DFT results

Ba1 Fe1 O6 Te1 [P312] by r2SCAN+U and HSE06 => ion-clamped dielectric constant 4.32, lattice contribution to the permittivity ε_latt 8.64, index of refraction (n) 2.08, birefringence 0.432, normal-incidence reflectivity from ε_∞ 0.123, electronic polarizability volume 16.9 Å³ per formula unit
Al1 Ga1 Mn1 Se4 [I-4] by hybrid DFT (HSE06) => ion-clamped dielectric constant 5.75, index of refraction (n) 2.40, birefringence 0.027, normal-incidence reflectivity from ε_∞ 0.169, electronic polarizability volume 25.3 Å³ per formula unit